crystal; case; functional; spin density integrated over the atom's Voronoi cell [electrons]
silicon; Al_Si-Fe_i associate, charge +1, spin 2, about Cs symmetry, nucleus: Si with 3 Si at 2.35 to 2.36 Å, 1 Al at 2.46 Å and 1 Fe at 2.80 Å, 2.8 Å from the atom with the most spin; DD-PBE0 on HSE06 geometries; 0.032
4H-silicon carbide; C_i-H_i associate, 4H polytype, charge 0, spin 1/2, about Cs symmetry, nucleus: Si with 4 C at 1.78 to 1.90 Å, 1.78 Å from the atom with the most spin; PBEsol on HSE06 geometries; 0.035